Calculated properties

## pyrite-type germanium(IV) oxide, wavelength: 248, thickness: 2000, diameter: 50, bias: 3, gap: HSE06, bands: semilocal, electron mobility: 190
a device simulation on DFT inputs results
remark: with an input set by hand
photodiode electron mobility μ_n: 190.0 cm² V⁻¹ s⁻¹

## ZnMg2O3 (Immm), wavelength: 193, thickness: 1200, diameter: 40, bias: 3, gap: HSE06, bands: semilocal
AMSET (on r²SCAN's bands) results
photodiode electron mobility μ_n: 180.8 cm² V⁻¹ s⁻¹
hole mobility in the photodiode: 12.4 cm² V⁻¹ s⁻¹

## CuYBaTe3 (Cmcm)
AMSET (on r²SCAN's bands) results
photodiode electron mobility μ_n: 30.3 cm² V⁻¹ s⁻¹
hole mobility in the photodiode: 42.1 cm² V⁻¹ s⁻¹

## Zn2Pb3O8 (C2/m)
AMSET (on r²SCAN's bands) results
photodiode electron mobility μ_n: 486.9 cm² V⁻¹ s⁻¹
hole mobility in the photodiode: 6.0 cm² V⁻¹ s⁻¹

## CeCa2O4 (Pbam), wavelength: 266, thickness: 1200, diameter: 40, bias: 3, gap: HSE06, bands: semilocal, electron mobility: 0.98
a device simulation on DFT inputs results
remark: with an input set by hand
photodiode electron mobility μ_n: 1.0 cm² V⁻¹ s⁻¹

## xenotime-type scandium orthoarsenate, wavelength: 193, thickness: 1000, diameter: 30, bias: 2, gap: G0W0, bands: semilocal
AMSET (on r²SCAN's bands) results
photodiode electron mobility μ_n: 60.7 cm² V⁻¹ s⁻¹
hole mobility in the photodiode: 6.4 cm² V⁻¹ s⁻¹

## Bi2Ba4O (I4mm)
AMSET (on HSE06's bands) results
photodiode electron mobility μ_n: 106.9 cm² V⁻¹ s⁻¹
hole mobility in the photodiode: 137.5 cm² V⁻¹ s⁻¹

## diantimony triselenide (Sb2Se3) (Pnma)
AMSET (on r²SCAN's bands) results
photodiode electron mobility μ_n: 29.6 cm² V⁻¹ s⁻¹
hole mobility in the photodiode: 19.8 cm² V⁻¹ s⁻¹